DFT results

Q: What does PBEsol give for a (001)-oriented tetragonal cesium perrhenate surface (space group I41/amd) (d_slab = 7.3 Å)?
A: The specific surface energy is 0.12 J m⁻².

Task: estimate the r²SCAN+D4 result for ordered GaTe0.25Se0.25S0.5 (space group P3m1).
Answer: average volume per atom 24.5 A^3/atom